Calculated properties

- clean Mo(110) surface after addition of 7.2 Br/nm², recoil ejection of MoBr from the surface, MoBr kicked as a unit along the outward surface normal, shared ligands included, bound by 10 Mo-Mo, 1 Mo-Br and 2 Br-Mo bonds, Mo 2.07 Å below the topmost atom, 0.84 nm² supercell, T = 0 K, one 11.04 eV recoil trajectory: r2SCAN molecular dynamics force pulling the MoBr back (at 15.76 fs) 3.67 eV/Å, force pulling the MoBr back (at 32.77 fs) 5.15 eV/Å, force pulling the MoBr back (at 51.35 fs) 2.97 eV/Å, force pulling the MoBr back (at 71.94 fs) 2.30 eV/Å, force pulling the MoBr back (at 99 fs) 2.06 eV/Å, force pulling the MoBr back (at 128.31 fs) 1.76 eV/Å